DFT results

| Formula | System | Functional | Remark | Ta 4f7/2 binding energy (referenced to the Fermi level, calibrated to one measured line) [eV] |
|---|---|---|---|---|
| bare cubic TaN(100), distorted | surface Ta atom (bonded to 5 N, and to I of the adsorbate; 0.6 Å below the adsorbate-free surface's top heavy atom; one of 2 alike) beside reacted SiH2I2 (split into H2ISi (on Ta) and I (on Ta)), coverage 0.65 per nm² | RPBE ΔSCF on r2SCAN+rVV10 geometries | its lab check passed, but had no case like this; the thin slab distorts; the surface is metastable, as it has a lower form; the slab is probably too thin, so it may be 0.4 eV off; its calibration, in a metal, may not carry over; other products may be lower | 23.74 |